Simulation summary

Crystal	Space group	Theory	Net magnetic moment [μB/atom]
Ca$_{6}$HgI$_{12}$	R$\bar{3}$, #148	DFT (r2SCAN)	0.00
CaBeO2	I-42d	r²SCANh	0.00
Hf$_{2}$N$_{2}$Se	P$\bar{3}$m1, #164	hybrid DFT (HSE06)	0.00
Ag2Hg2SiTeS4	P21	DFT (r2SCAN)	0.00
PbCu$_{15}$Zn$_{8}$GaSn$_{7}$S$_{32}$	P1, #1	r²SCANh	0.00
LaNiGa$_{2}$	Cmcm, #63	DFT (r2SCAN)	0.00
MgZrRh2	P4/mmm	DFT (r2SCAN)	0.00
Mg$_{15}$Zn$_{4}$O$_{19}$	C2/m, #12	hybrid DFT (HSE06)	0.00
CuMgBeAlS$_{4}$	Pc, #7	HSEsol	0.00
NaCu$_{3}$Hf$_{2}$O$_{6}$	C2/m, #12	hybrid DFT (HSE06)	0.00
CsBiTe$_{2}$	R$\bar{3}$m, #166	r²SCAN+rVV10	0.00
FeSbS	P21/c	rev-vdW-DF2	0.00